Calculated properties

Within DFT (r2SCAN), neutral W on the Nb site (site 2 of 2) in TiNb2WAl12 (Cmm2, #35) (relative to the pure elements, supercell of 48 atoms) is found to have a formation energy of 1.2 eV.

Within SOGGA, BaPtNiAl5(010) (Imm2, #44) (14.4-Å-thick slab) is found to have a calculated bandgap of 0.0 eV.

Within PET-MAD-S 1.6 (machine-learned potential), neutral B at an interstitial site in BaRh6Ge4 (P-6m2, #187) (relative to the pure elements, supercell of 33 atoms) is found to have a formation energy of 0.6 eV.

An In substitutional on Pd (next to 2 Pd, 6 Ru and 4 Ta) in Ta2Ru3Pd3 (Pmmm, #47) (substitution level 1/12) was studied in DFT (LDA), where its DOS within ~0.4 eV of E_F equals 0.706 states/eV per atom.

Within hybrid DFT (HSE06), TaNb2W5 (I4/mmm) is found to have a DOS within ~0.4 eV of E_F of 0.455 states/eV per atom.

Within hybrid DFT (HSE06), an Au substitutional on Pt (next to 5 Ag and 3 Pt) in Sr2Pt5Ag5 (Pmmm, #47) (substitution level 1/10) is found to have a DOS within ~0.4 eV of E_F of 0.265 states/eV per atom.

A Cl substitutional on Se (next to 2 Ir and 1 Ni) in IrNiSe4 (C2/m, #12) (substitution level 1/24) was studied in rev-vdW-DF2 (remark: doubtful: it includes the strain energy of another functional's geometry), where its energy of substitution equals -0.5 eV.

Within DFT (LDA), PbHg3Se4 (I-42m, #121) (remark: doubtful: it includes the strain energy of another functional's geometry) is found to have a formation enthalpy of -0.2 eV atom⁻¹.

Nb2CrB2 (P4/mbm, #127) was studied in DFT-PBEsol, where its DOS within ~0.4 eV of E_F equals 0.357 states/eV per atom.

Within hybrid DFT (HSE06), a (11-20)-oriented slab of Ni2AgIn2 (thickness of about 9 Å, with substitution of the outermost Ag by Co) is found to have a total magnetic moment per atom of 0.2 μB/atom.

A neutral Sn vacancy in YNbSn (P4/nmm) (24-atom cell) was studied in DFT (LDA), where its DOS within ~0.4 eV of E_F equals 0.966 states/eV per atom.

Within hybrid DFT (HSE06), Co7Al11Ge (P-1, #2) (dopants on mutually distant sites) (remark: doubtful: it includes the strain energy of another functional's geometry) is found to have an E_int of the pair (< 0 for attraction) of 0.148 eV.

Within hybrid DFT (HSE06), a neutral Se vacancy (site 2 of 2) in Cd5Se3Te2 (I-4m2) (30-atom cell, from the pure elements) (remark: doubtful: it includes the strain energy of another functional's geometry) is found to have a formation energy of 2.8 eV.

Al3B2As5(100) (I-4m2, #119) (3.7-Å-thick slab) was studied in hybrid DFT (HSE06), where its ionization potential (IP) equals 5.6 eV.

BaIr8P4 (I4/m) was studied in DFT-PBEsol (remark: without LO-TO splitting), where its highest optical phonon frequency at Γ equals 520 cm^-1.

La3NbO7 (Cmcm) was studied in HSE06+BSE (remark: doubtful), where its ground-state direct-exciton binding energy equals 0.709 eV, its energy of the lowest optically active exciton equals 4.104 eV and its RI at 589 nm (incl. excitons) equals 2.249.